Q: What does r²SCAN give for the F_O–N_O complex in monoclinic HfO2 (net charge 0, at one O lattice position having 3 Hf atoms 2.04 to 2.14 Å away and another having 4 Hf atoms 2.14 to 2.25 Å away)?
A: The Hf Bader charge (mean of 2 atoms, 1.8 Å from defect centre) is 2.61 e, the Bader charge on a single O atom at 2.6 Å from the defect centre is -1.35 e, the Bader charge on a single O atom at 2.7 Å from the defect centre is -1.30 e, the Bader charge on a single Hf atom at 2.7 Å from the defect centre is 2.62 e, the Bader charge on a single O atom at 2.8 Å from the defect centre is -1.35 e and the Bader charge on a single O atom at 2.9 Å from the defect centre is -1.35 e.